Relaxed structures from a DFT study of a recoiling S atom in WS2; 2H polytype, bonded to 3 W, 150-atom cell at 0 K, at r2SCAN+rVV10's lattice, 128° from pointing at a bonded neighbour, on a line that passes 0.2 Å from the W atom 4.7 Å ahead

They can include metastable forms, forms that only their symmetry keeps from distorting, and reference structures, such as a clean host or a free molecule. Many lattices were held, and may come from another functional. Learned potentials proposed many of the starting structures, and made any amorphous part.

A supercell after a recoil (100 S and 50 W atoms), relaxed in r2SCAN:
150
Lattice="6.3462 5.4959 -12.4532 1.5865 8.2439 12.4532 15.8654 0 0" pbc="T T T"
S 14.264 6.406 -10.996
S 17.417 6.4 -10.998
S 11.08 6.415 -10.932
S 20.63 6.432 -10.893
S 7.868 6.445 -10.667
W 11.121 4.57 -9.383
W 14.279 4.58 -9.418
W 17.429 4.587 -9.404
W 12.714 7.335 -9.42
W 15.839 7.339 -9.442
W 18.956 7.35 -9.435
W 7.97 4.513 -9.276
W 20.603 4.601 -9.331
W 9.594 7.324 -9.277
W 22.064 7.412 -9.203
S 14.294 6.417 -7.863
S 17.39 6.432 -7.863
S 9.599 3.535 -7.808
S 12.714 3.65 -7.845
S 6.321 3.662 -7.764
S 15.851 3.671 -7.844
S 18.995 3.668 -7.811
S 11.257 6.405 -7.809
S 20.395 6.437 -7.807
S 8.592 6.029 -7.46
S 6.982 6.968 -6.813
S 7.904 4.639 -4.657
S 11.101 4.589 -4.71
S 14.287 4.585 -4.723
S 17.475 4.589 -4.72
S 4.812 4.657 -4.675
S 9.456 7.33 -4.658
S 12.687 7.331 -4.71
S 15.89 7.33 -4.718
S 19.137 7.331 -4.679
S 7.894 9.999 -4.675
S 20.675 9.999 -4.679
S 11.084 10.062 -4.694
S 14.284 10.074 -4.711
S 17.485 10.062 -4.704
W 12.7 3.666 -3.161
W 15.879 3.666 -3.166
W 14.291 6.415 -3.161
W 17.48 6.413 -3.155
W 15.88 9.157 -3.156
W 3.189 3.681 -3.15
W 6.35 3.695 -3.114
W 9.524 3.675 -3.141
W 7.877 6.449 -3.074
W 11.102 6.412 -3.142
W 4.834 6.453 -3.077
W 6.351 9.083 -3.076
W 9.496 9.147 -3.115
W 19.073 9.145 -3.124
W 12.693 9.159 -3.15
S 3.173 1.839 -1.594
S 6.351 1.834 -1.582
S 9.532 1.832 -1.594
S 12.704 1.83 -1.606
S 15.874 1.833 -1.606
S 4.754 4.603 -1.558
S 7.95 4.6 -1.555
S 11.12 4.578 -1.592
S 14.292 4.58 -1.606
S 17.458 4.582 -1.6
S 9.514 7.311 -1.555
S 12.703 7.326 -1.594
S 15.882 7.324 -1.601
S 19.058 7.312 -1.562
S 7.912 10.078 -1.558
S 11.108 10.078 -1.583
S 14.288 10.074 -1.598
S 17.461 10.075 -1.591
S 20.652 10.076 -1.561
S 6.354 7.328 -1.475
S 12.654 3.684 1.444
S 6.302 3.686 1.493
S 9.475 3.682 1.454
S 4.731 6.411 1.524
S 7.892 6.432 1.49
S 11.065 6.439 1.455
S 14.268 6.446 1.454
S 17.445 6.391 1.525
S 6.33 9.179 1.525
S 9.475 9.184 1.495
S 12.687 9.173 1.458
S 15.869 9.165 1.481
S 19.035 9.159 1.512
S 11.087 11.924 1.522
S 14.269 11.912 1.485
S 17.451 11.899 1.483
S 20.639 11.919 1.528
S 3.138 3.635 1.568
S 15.848 3.647 1.558
S 7.936 11.947 1.57
W 7.906 4.594 3.039
W 11.065 4.602 3.007
W 14.216 4.638 3.017
W 9.491 7.34 3.04
W 12.667 7.342 3.012
W 15.845 7.342 3.046
W 11.108 10.05 3.035
W 14.276 10.074 3.035
W 4.732 4.585 3.092
W 17.42 4.585 3.12
W 6.324 7.337 3.073
W 19.021 7.335 3.081
W 7.911 10.091 3.094
W 17.442 10.079 3.056
W 20.607 10.082 3.082
S 6.352 3.668 4.615
S 9.498 3.675 4.579
S 12.626 3.702 4.574
S 15.725 3.849 4.645
S 4.745 6.422 4.643
S 7.921 6.415 4.612
S 11.083 6.421 4.579
S 17.422 6.444 4.64
S 14.23 6.453 4.589
S 9.515 9.148 4.616
S 12.694 9.141 4.591
S 6.326 9.16 4.644
S 15.849 9.166 4.609
S 19.016 9.169 4.636
S 3.159 3.682 4.687
S 3.172 7.313 7.739
S 6.348 7.331 7.746
S 9.527 7.332 7.743
S 12.706 7.314 7.735
S 15.873 7.312 7.733
S 4.777 10.091 7.74
S 11.105 10.088 7.744
S 14.284 10.076 7.73
S 17.463 10.075 7.728
S 7.939 10.107 7.761
W 1.582 6.398 9.303
W 4.758 6.41 9.305
W 7.939 6.413 9.3
W 11.12 6.408 9.297
W 14.296 6.396 9.298
W 3.181 9.16 9.291
W 6.352 9.168 9.305
W 9.526 9.167 9.305
W 12.701 9.157 9.292
W 15.875 9.156 9.287
S 3.171 7.332 10.859
S 6.35 7.329 10.86
S 9.53 7.326 10.856
S 12.708 7.324 10.853
S 15.871 7.33 10.854
